First-principles data

r²SCAN run on BaCa3Pd in Pm-3m, neutral Ca-on-Ba antisite, 35-atom cell finished: mean outward shift of the defect site's first shell of neighbours = -0.091 Å, largest shift of a host atom = 0.096 Å